{"compound": "fluorine incorporated in place of oxygen in a low-density amorphous InGaZnO4 network (mass density 4.75 g/cm³)", "system": "q = -1, F⁻ + 2 e⁻ trapped nearby, d(F–Ga) = 1.95 Å, d(F–In) = 2.22 Å", "method": "r2SCAN meta-GGA", "remark": "a learned potential made the glass", "highest harmonic wavenumber of the defect with the host atoms frozen [cm⁻¹]": 338, "Bader charge q_Bader of that F [e]": -0.80}
{"compound": "amorphous indium-zinc oxide (1:5 In:Zn)", "system": "O atom (bonded to 4 Zn at 1.89 to 1.98 Å), pristine structure from quench run 4", "method": "HSE06 on r2SCAN geometries", "remark": "such values missed their lab check; a learned potential made the glass", "¹⁷O NMR quadrupolar coupling parameter C_Q [MHz]": -2.28}
{"compound": "AlBr–Cl bond-breaking step AlBrCl* → AlBr* + Cl* on Al-terminated D023-ZrAl3(110)", "method": "optB88-vdW//rev-vdW-DF2", "remark": "this method puts whole depositions too far uphill", "surface reaction energy ΔE, each adsorbate in its own cell [eV]": 0.12}
{"compound": "silanol-terminated SiO2(101) in the α-cristobalite structure, α_OH = 4.9 OH/nm² (single silanols only)", "system": "reaction O-SbCl2* + Te(SiMe3)2 → O-SbCl(Te(SiMe3))* + SiMe3Cl (ligand swap with a co-reactant; following O-H* + SbCl3 → O-SbCl2* + HCl; the grafted Sb is bonded to one O of the surface), surface supercell of 1.63 nm²", "method": "rev-vdW-DF2//r2SCAN+rVV10", "remark": "not checked against measurements", "activation energy from the adsorbed state [eV]": 0.82, "saddle-point energy relative to the separated reactants [eV]": -0.12, "E_a,rev (from adsorbed products) [eV]": 1.00, "energetic span δE, max(E_j − E_i) with state j after state i, desorption included [eV]": 0.82}